Co3Pt2PdNi2 (Pmmm), -1.2% uniaxial strain along [001] | GGA-PBEsol | mean density of states in a window of roughly ±0.2 eV centred on E_F: 1.204 states/eV per atom | spin polarization around the Fermi energy: -66.99 % | largest local spin magnetic moment μ_spin: 1.848 μ_B | ΔE vs. the undeformed cell: 1.128 meV/atom | stress along the uniaxial loading direction (positive for tension): -2.410 GPa
V2MoIr9 (P4/mmm) | GGA-PBEsol | elastic stiffness coefficient c33: 603.3 GPa | elastic stiffness coefficient c44: 281.0 GPa | Hill-averaged Poisson ratio: 0.229 | polycrystalline P-wave velocity: 5.919 km/s | transverse sound velocity v_t of the polycrystalline aggregate: 3.508 km/s | Debye characteristic temperature from elastic data: 481.6 K
LaCuGe (P-6m2), biaxial ε_∥ = +1.5%, (0001) plane | MACE-MPA-0 (machine-learned potential) (remark: without LO-TO splitting) | highest Γ-point phonon frequency: 169 1/cm
chlorogermane (Cmc2₁), in the SiH₃Cl lattice | vdW-DF | electron band mass: 0.63 m_0
Mn₃Cu (Pmmn), -2.25% strain along the [001] axis, no transverse cell relaxation | PBEsol+DMFT | maximum PM-phase persistent d-shell moment: 0.754 μ_B | max. d-shell μ_inst: 2.197 μ_B | quasiparticle mass enhancement 1/Z: 1.820
InScGe₂O₇ (C2/m), C2 configuration, 67% heteroatomic pairs | GGA-PBEsol | E_f: -2.17 eV/atom
Ir₃GaC (Pm-3m) | HSE | mean atomic volume: 13.2 Å^3/atom
HfZrMo₂Si₂ (Pmn2₁) | r²SCAN | mean density of states in a window of roughly ±0.4 eV centred on E_F: 0.424 states/eV per atom | shear modulus (VRH average): 109.5 GPa | polycrystalline Young's modulus (Hill): 276.1 GPa | Hill-averaged Poisson ratio: 0.260 | polycrystalline P-wave velocity: 6.268 km/s | transverse sound velocity v_t of the polycrystalline aggregate: 3.567 km/s
Hf3Ti3CoSeS (P-6), +1.6% biaxial strain in the (0001) plane, other dimensions held | HSE | theoretical energy band gap: 0.00 eV
ZnInGaSe₃Te (P1), P1 configuration, 100% heteroatomic pairs | GGA-PBEsol | mean atomic volume: 26.8 Å^3/atom
tin carbide (P3m1) | TPSS | mean density of states in a window of roughly ±0.2 eV centred on E_F: 0.218 states/eV per atom
SnZnSSe (P2/m) | MACE-MPA-0 (machine-learned potential) | bulk modulus K: 61 GPa